At the PBEsol level, enargite-type Cu3PSe4 (under uniaxial strain of +2% in the [100] direction) shows an E(ε) − E(0) of 1.835 meV atom⁻¹ and an applied uniaxial stress (σ > 0 for tension) of 1.498 GPa. According to r2SCAN+D3(BJ), TlInCl6 in C2 (-3.6% biaxial strain in the (001) plane) has an E(ε) − E(0) of 13.42 meV atom⁻¹ and an avg. in-plane stress (+ = tension) of -2.163 GPa. At the r²SCAN level, ordered InP0.8Sb0.2 in I-4m2 (under uniaxial strain of +0.75% in the [001] direction) shows an E(ε) − E(0) of 0.273 meV atom⁻¹ and an applied uniaxial stress (σ > 0 for tension) of 0.410 GPa. According to MS0, the magnesium tin selenide Mg2SnSe4 in Fd-3m ((001) in-plane biaxial strain of +1.6%, no out-of-plane cell relaxation) has an E(ε) − E(0) of 4.616 meV atom⁻¹ and an avg. in-plane stress (+ = tension) of 1.933 GPa. At the PET-OMat-S (machine-learned potential) level, Ti2Ru4Ni2Al3Si in I4mm (-2% biaxial strain in the (001) plane) shows an E(ε) − E(0) of 13.42 meV atom⁻¹ and an avg. in-plane stress (+ = tension) of -8.070 GPa. At the EAM (force field) level, the Co-Cu-Al compound CoCu3Al6 in P3m1 (under uniaxial strain of -0.5% in the [1-100] direction) shows an E(ε) − E(0) of 0.025 meV atom⁻¹ and an applied uniaxial stress (σ > 0 for tension) of -0.121 GPa. At the PET-MAD-S 1.6 (machine-learned potential) level, Ag4Ge2S4TeSe in Cm ((001) in-plane biaxial strain of +2%, no out-of-plane cell relaxation) shows an E(ε) − E(0) of 6.403 meV atom⁻¹ and an avg. in-plane stress (+ = tension) of 2.044 GPa. At the HSE06 level, Ta2TiSi3C6 in P3m1 (+1% biaxial strain in the (11-20) plane) shows an E(ε) − E(0) of 3.049 meV atom⁻¹ and an avg. in-plane stress (+ = tension) of 4.212 GPa. According to PBEsol, the Ti-Zn-Sn compound Ti6ZnSn in P4/mmm (ε_biax = -1.5% in the (001) plane) has an E(ε) − E(0) of 4.197 meV atom⁻¹ and an avg. in-plane stress (+ = tension) of -2.566 GPa. At the PBEsol level, the iron germanide Fe13Ge3 in Pm-3m (under uniaxial strain of -1.5% in the [111] direction) (remark: doubtful) shows an E(ε) − E(0) of 2.835 meV atom⁻¹. At the rev-vdW-DF2 level, SbAlCl6 in C2/m (ε_biax = +0.5% in the (010) plane) shows an E(ε) − E(0) of -0.018 meV atom⁻¹ and an avg. in-plane stress (+ = tension) of 0.050 GPa. At the PBEsol level, Mg7S2Se2Te3 in R3m (-1.5% biaxial strain in the (11-20) plane) shows an E(ε) − E(0) of 2.737 meV atom⁻¹ and an avg. in-plane stress (+ = tension) of -1.013 GPa. At the PET-OMat-S (machine-learned potential) level, H2V2O5 in C2/m (ε_biax = -2.4% in the (001) plane) shows an E(ε) − E(0) of 10.16 meV atom⁻¹ and an avg. in-plane stress (+ = tension) of -6.309 GPa. At the MACE-MPA-0 (machine-learned potential) level, the barium copper bismuth sulfide BaCuBiS3 in P21/m (under uniaxial strain of +1.5% in the [010] direction) shows an E(ε) − E(0) of 1.254 meV atom⁻¹ and an applied uniaxial stress (σ > 0 for tension) of 1.023 GPa. At the GFN1-xTB (tight binding) level, the titanium oxide Ti6O in P-31m (+2% axial strain along [0001] at fixed cross-section) shows an E(ε) − E(0) of 5.983 meV atom⁻¹ and an applied uniaxial stress (σ > 0 for tension) of 4.647 GPa. At the MACE-MPA-0+D3(BJ) (machine-learned potential) level, C16H10ZnN4S4 in C2 (ε_biax = +1% in the (010) plane) shows an E(ε) − E(0) of 0.132 meV atom⁻¹ and an avg. in-plane stress (+ = tension) of 0.177 GPa. At the MACE-MPA-0 (machine-learned potential) level, ZnSnBi2 in Pmmn (+2% uniaxial strain along [001]) shows an E(ε) − E(0) of 0.887 meV atom⁻¹ and an applied uniaxial stress (σ > 0 for tension) of 0.522 GPa. At the PBEsol level, rhombohedral LaAlO3 in R-3c (+2% biaxial strain in the (10-10) plane, other dimensions held) shows an E(ε) − E(0) of 10.76 meV atom⁻¹ and an avg. in-plane stress (+ = tension) of 8.042 GPa. According to SevenNet-l3i5 (machine-learned potential), the Co-Ti-Cu compound CoTi3Cu4 in P4mm (+3.6% shear deformation between [110] and [001]) has an E(ε) − E(0) of 3.249 meV atom⁻¹ and a shearing stress of 2.184 GPa. At the PET-MAD-S 1.6 (machine-learned potential) level, Sn3Pb3C4Ge2 in Pmm2 (-1% uniaxial strain along [100]) shows an E(ε) − E(0) of 0.667 meV atom⁻¹ and an applied uniaxial stress (σ > 0 for tension) of -0.999 GPa. According to MACE-MPA-0 (machine-learned potential), the lanthanum nickel copper silicide La2NiCuSi4 in Amm2 (ε_biax = -1.2% in the (001) plane) has an E(ε) − E(0) of 2.517 meV atom⁻¹ and an avg. in-plane stress (+ = tension) of -1.843 GPa. According to SevenNet-l3i5 (machine-learned potential), wurtzite InP in P63mc (+0.75% shear deformation between [0001] and [1-100]) has an E(ε) − E(0) of 0.143 meV atom⁻¹ and a shearing stress of 0.241 GPa. According to optB88-vdW, HgInTeI in P3m1 (+1.6% biaxial strain in the (0001) plane) has an E(ε) − E(0) of 2.447 meV atom⁻¹ and an avg. in-plane stress (+ = tension) of 0.608 GPa. At the PBEsol level, baddeleyite TiO2 (+3% axial strain along [010] at fixed cross-section) shows an E(ε) − E(0) of 9.557 meV atom⁻¹ and an applied uniaxial stress (σ > 0 for tension) of 10.70 GPa. At the r²SCAN level, the magnesium cadmium zinc oxide MgCdZn2O4 in R3m (under uniaxial strain of -2% in the [0001] direction) shows an E(ε) − E(0) of 2.926 meV atom⁻¹ and an applied uniaxial stress (σ > 0 for tension) of -3.491 GPa. According to SevenNet-l3i5+D3(BJ) (machine-learned potential), ZnCu2Ca2O2S2 in I4/mmm (ε_biax = +3% in the (100) plane) has an E(ε) − E(0) of 12.46 meV atom⁻¹ and an avg. in-plane stress (+ = tension) of 4.441 GPa. At the rev-vdW-DF2 level, alpha-As2Te3 (under uniaxial strain of +1% in the [001] direction) shows an E(ε) − E(0) of 0.307 meV atom⁻¹ and an applied uniaxial stress (σ > 0 for tension) of 0.365 GPa. At the r²SCAN level, the silver cadmium aluminum telluride AgCdAlTe3 in Cm (ε_biax = +1.6% in the (001) plane) shows an E(ε) − E(0) of 2.797 meV atom⁻¹ and an avg. in-plane stress (+ = tension) of 0.896 GPa. At the PBEsol level, the barium germanide Ba3Ge4 in Cmmm (ε_biax = -1.5% in the (001) plane) shows an E(ε) − E(0) of 2.744 meV atom⁻¹ and an avg. in-plane stress (+ = tension) of -1.041 GPa. According to PET-OMat-S (machine-learned potential), the aluminum arsenide AlAs ((001) in-plane biaxial strain of -3%, no out-of-plane cell relaxation) has an E(ε) − E(0) of 21.63 meV atom⁻¹ and an avg. in-plane stress (+ = tension) of -5.192 GPa. At the SevenNet-l3i5 (machine-learned potential) level, Ti3Cu2In3 in P-62m (-0.8% biaxial strain in the (0001) plane) shows an E(ε) − E(0) of 0.816 meV atom⁻¹ and an avg. in-plane stress (+ = tension) of -0.924 GPa. According to PET-OMAD-S (machine-learned potential), Na2BaSrB2O6 in Cm (+1% biaxial strain in the (100) plane) has an E(ε) − E(0) of 0.956 meV atom⁻¹ and an avg. in-plane stress (+ = tension) of 1.221 GPa.